{"compound": "luzonite Ga3AlAs4", "space_group": "P-43m", "system": "Ni on Ga's site, an ordered alloy", "method": "hybrid DFT (HSE06)", "remark": "a charge may not be stable; this method missed its lab check on levels", "zero phonon line (hole capture at charge -2) [eV]": 1.45, "relaxation energy (hole capture at charge -2) [eV]": 0.17, "mean phonon energy (hole capture at charge -2) [meV]": 21, "lower bound on the Huang Rhys factor (hole capture at charge -2)": 8.1, "classical barrier to nonradiative capture (hole capture at charge -2) [eV]": 2.37, "emission peak if radiative (hole capture at charge -2) [eV]": 1.27}